HSE run on PdBaP in P-6m2, no. 187 finished: calculated electronic band gap = 0.00 eV
HSE run on RuIrGe in P-62m, no. 189 finished: calculated electronic band gap = 0.00 eV
GGA-PBEsol run on Zn2GeSiN4 in I-4, no. 82, ε_biax = -3% in the (001) plane, all other strains zero finished: calculated electronic band gap = 2.95 eV
HSE run on NbSc2LiO6 in R3, no. 146 finished: calculated electronic band gap = 5.41 eV